Computed values

V4SiC2S (P-6m2) by r2SCAN meta-GGA → resistivity at 300 K 36 μΩ cm